Calculated properties

- β-Si3N4, initial structure: P63/m: PBE+D3(BJ) (remark: doubtful: it includes the strain energy of another functional's geometry) total energy with respect to the I-43d structure -74.24 meV atom⁻¹
- β-Ge3N4 (space group #176), initialized in the P63 phase: PET-OMAD-S (machine-learned potential) total energy with respect to the I-43d structure -46.83 meV atom⁻¹
- Ga (space group Cmce): r2SCAN+D3(BJ) (remark: doubtful: it includes the strain energy of another functional's geometry) total energy with respect to the I-43d structure -82.86 meV atom⁻¹